* the aqueous cleavage of the Ge-Si bond of GeHF2-SiH3 (a cluster model of SiGe) by OH⁻, 3 further explicit waters, etchant at 1 mol/L, associative path: DLPNO-CCSD(T)/CBS//B3LYP-D4 plus ωB97M-V/SMD solvation (remark: this method missed its lab check; in ωB97M-V/SMD it lies below a neighboring minimum, so is no barrier from that side) G(TS3, H transfer) − G(isolated reactants) at 25 °C 80.5 kJ/mol
* cleavage of the Sn–O bond in the tin-oxo resist model cluster Sn(OH)$_3$-OSn(OH)$_2$CH$_3$ by aqueous HF, 3 additional explicit H₂O, etchant at 1 mol L⁻¹, path starting with binding of the new group at the metal center: PBE0-D3(BJ)/SMD//B3LYP-D4 (remark: this method missed its lab check; in ωB97M-V/SMD it lies below a neighboring minimum, so is no barrier from that side; includes the metal's uptake of water; the metal may hold too few waters; forms with a further bridge, which can be much lower, were left out) relative Gibbs energy of TS3 (Sn-O scission, 25 °C, separated reactants = 0) -26.5 kJ/mol
* aqueous cleavage of the Si-N bond of Si(NH2)2F-NHSiH3 (a cluster model of silicon nitride) by NH2OH (by its O), explicit solvation by 3 further H2O, 1 mol dm⁻³ etchant, by an associative mechanism: ωB97M-V/SMD//B3LYP-D4 (remark: this method missed its lab check; in ωB97M-V/SMD it lies below a neighboring minimum, so is no barrier from that side) G(TS3, H transfer) − G(isolated reactants) at 25 °C 29.6 kJ/mol, ΔG‡ of TS4 (H transfer) measured from the separated reactants at 25 °C 6.1 kJ/mol, Gibbs energy of the sixth transition state relative to the separated reactants (H transfer, 25 °C) 12.1 kJ/mol, Gibbs energy of the seventh transition state relative to the separated reactants (H transfer, 25 °C) 14.3 kJ/mol
* the aqueous cleavage of the Si-Si bond of SiH3-SiH3 (a cluster model of silicon) by F⁻, 3 further explicit waters, etchant at 1 mol/L, associative path: PBE0-D3(BJ)/SMD//B3LYP-D4 (remark: this method missed its lab check; no saddle was found, so a constrained structure stands in for it) ΔG(TS3, Si–O formation) vs. separated reactants at 25 °C 96.1 kJ/mol
* the aqueous cleavage of the Si-Si bond of Si(OH)3-SiH3 (a cluster model of silicon) by water (helped by ethylenediamine), 3 further explicit waters, etchant at 1 mol/L, associative path: PBE0-D3(BJ)/SMD//B3LYP-D4 (remark: this method missed its lab check; a structure keeps a stray imaginary mode) G(TS3, H transfer) − G(isolated reactants) at 25 °C 1.9 kJ/mol
* aqueous cleavage of the Sn-O bond of Sn(OH)3-OZn(OH)(H2O)2 (a cluster model of an oxide of In, Ga, Zn or Sn, such as IGZO or ITO) by HF with H3O⁺, 3 additional explicit water molecules, 1 M preassociated etchant, incoming ligand binds to the metal first: ωB97M-V/SMD//B3LYP-D4 (remark: this method missed its lab check; in ωB97M-V/SMD it lies below a neighboring minimum, so is no barrier from that side; includes the metal's uptake of water; the metal may hold too few waters; forms with a further bridge, which can be much lower, were left out) relative Gibbs energy of TS3 (Sn-O scission, 25 °C, separated reactants = 0) -151.7 kJ/mol
* Si-Si scission by HF(aq) (Si model cluster: Si(SiH$_3$)F$_2$-SiH$_3$), explicit solvation by 6 further H2O, 1 mol dm⁻³ etchant, by an associative mechanism: LC-ωPBE-D3(BJ)/SMD//B3LYP-D4 (remark: this method missed its lab check; in ωB97M-V/SMD it lies below a neighboring minimum, so is no barrier from that side) relative free energy of TS3 (2 H transfers, 25 °C, isolated reactants = 0) 76.4 kJ/mol
* the aqueous cleavage of the Ta-O bond of TaO(OH)2-OTaO(OH)2 (a cluster model of Ta2O5) by H2PO4⁻, 3 further explicit waters, etchant at 1 mol/L, a path on which the metal first binds the new group: ωB97M-V/SMD//B3LYP-D4 (remark: this method missed its lab check; in ωB97M-V/SMD it lies below a neighboring minimum, so is no barrier from that side; includes the metal's uptake of water; the metal may hold too few waters; forms with a further bridge, which can be much lower, were left out) relative Gibbs energy of TS3 (Ta-O scission, 25 °C, separated reactants = 0) -44.1 kJ/mol
* breaking of the silicon–silicon bond in SiH$_3$-SiH$_3$ (a molecular model of silicon) by the HF$_2$⁻ ion in water, explicit solvation by 3 further H2O, 1 mol dm⁻³ etchant, by an associative mechanism: ωB97M-V/C-PCM//B3LYP-D4 (remark: this method missed its lab check; in ωB97M-V/SMD it lies below a neighboring minimum, so is no barrier from that side) ΔG(25 °C) for separated reactants → TS3 (H transfer accompanying Si–F formation) 89.8 kJ/mol, ΔG$_{TS4}$ relative to the sum of the isolated reactants (transfer of 2 H, T = 25 °C) 87.4 kJ/mol
* the aqueous cleavage of the Si-N bond of Si(OSi(OH)3)(OH)2-NHSiH3 (a cluster model of nitride with silica on it) by OH⁻, 3 further explicit waters, etchant at 1 mol/L, associative path: PBE0-D3(BJ)/SMD//B3LYP-D4 (remark: this method missed its lab check; in ωB97M-V/SMD it lies below a neighboring minimum, so is no barrier from that side) relative Gibbs energy of TS3 (Si-N scission, 25 °C, separated reactants = 0) 4.0 kJ/mol
* Ge-Ge bond cleavage by HF in the germanium cluster model GeH$_2$(OH)-GeH$_3$ in water, explicit solvation by 3 further H2O, 1 mol dm⁻³ etchant, by an associative mechanism: LC-ωPBE-D3(BJ)/SMD//B3LYP-D4 (remark: this method missed its lab check; in ωB97M-V/SMD it lies below a neighboring minimum, so is no barrier from that side) relative free energy of TS3 (2 H transfers, 25 °C, isolated reactants = 0) 150.3 kJ/mol
* aqueous In-As scission with HCl as the etching species (InCl$_2$(H$_2$O)-AsH$_2$ cluster for InAs), 3 additional explicit water molecules, 1 M preassociated etchant, incoming ligand binds to the metal first: r²SCAN-D4/SMD//B3LYP-D4 (remark: this method missed its lab check; in ωB97M-V/SMD it lies below a neighboring minimum, so is no barrier from that side; the vibrations don't confirm a saddle; includes the metal's uptake of water; the metal may hold too few waters) relative Gibbs energy of TS3 (In-As scission, 25 °C, separated reactants = 0) 6.6 kJ/mol